Calculated properties

| Crystal | Method | Interface energy E_int [J/m²] |
|---|---|---|
| gadolinium monosilicide in contact with beryllium telluride (110) | DFT (r2SCAN) | -0.714 |
| titanium disilicide in contact with cadmium selenide (0001) | DFT (r2SCAN) | 0.719 |
| SrGe on Si(110) | DFT (r2SCAN) | 0.636 |
| erbium arsenide in contact with beryllium telluride (110) | DFT (r2SCAN) | -0.206 |
| titanium nitride in contact with gallium phosphide (001) | DFT (r2SCAN) | 1.89 |
| thallium in contact with gallium phosphide (001) | DFT (r2SCAN) | 1.18 |
| vanadium digermanide in contact with germanium(110) | DFT (r2SCAN) | 0.906 |
| rhodium in contact with zinc selenide (110) | DFT (r2SCAN) | 1.27 |